Task: estimate the r2SCAN+D3(BJ) result for HgTeSe2 (C2/m).
Answer: cell volume per atom 27 Å³/atom